Computed values

AgCuO (Cmme, No. 67) by RPBE (remark: doubtful: it includes the strain energy of another functional's geometry) → mixing energy relative to Cu₂O and Ag₂O in the Pn3̄m structure -17.75 meV atom⁻¹